{"compound": "Nowotny chimney-ladder Tc4Si7", "method": "r2SCAN", "formation enthalpy [eV atom⁻¹]": -0.6}
{"compound": "Ti-Cu-Au-Zn compound TiCuAuZn", "space_group": "#216", "method": "r2SCAN", "formation enthalpy [eV atom⁻¹]": -0.3}
{"compound": "Nb-Co-Ga compound NbCoGa", "space_group": "#194", "method": "r2SCAN", "formation enthalpy [eV atom⁻¹]": -0.2}
{"compound": "CsV2O4(IO3)3", "space_group": "#46", "method": "r2SCAN", "formation enthalpy [eV atom⁻¹]": -1.3}
{"compound": "cerium plutonium sulfide (CePu2S3)", "space_group": "#164", "method": "r2SCAN", "formation enthalpy [eV atom⁻¹]": -2.2}
{"compound": "Rh2SeSBr2", "space_group": "#8", "method": "r2SCAN+rVV10", "formation enthalpy [eV atom⁻¹]": -0.6}
{"compound": "Co3OF5", "space_group": "Cm", "method": "r2SCAN+U", "formation enthalpy [eV atom⁻¹]": -2.1}
{"compound": "barium lutetium indium selenide (Ba2LuInSe5)", "space_group": "#36", "method": "r2SCAN+rVV10", "formation enthalpy [eV atom⁻¹]": -1.9}
{"compound": "Ba-Cu-Ga compound Ba2CuGa7", "space_group": "#99", "method": "r2SCAN", "formation enthalpy [eV atom⁻¹]": -0.4}
{"compound": "Ti-Au-Ga compound Ti5AuGa4", "space_group": "#123", "method": "r2SCAN", "formation enthalpy [eV atom⁻¹]": -0.5}
{"compound": "LaYAuZn", "space_group": "F-43m", "method": "r2SCAN", "formation enthalpy [eV atom⁻¹]": -0.6}
{"compound": "Zr-V-Zn compound ZrVZn4", "space_group": "#216", "method": "r2SCAN", "formation enthalpy [eV atom⁻¹]": -0.3}